Calculated properties

Q: What does BEEF-vdW on rescaled rev-vdW-DF2 geometries give for subsurface interstitial H under the Si/Ti-terminated C54-TiSi2(131) surface (axes a < b < c, the most weakly bound atom of an adsorbed layer of 9.5 H atoms/nm² (7 per cell), with the others left on the surface, most stable site up to 2.15 Å deep) (remark: the same calculation in rev-vdW-DF2 missed its lab check on pure metals)?
A: The relative energy vs. surface H is 0.83 eV.